At the r2SCAN+U level, NpFeRa2O6 (I4/mmm) shows a Fe–O nearest-neighbor distance of 2.04 Å, a Np–O nearest-neighbor distance of 2.06 Å and a Ra–O nearest-neighbor distance of 2.99 Å.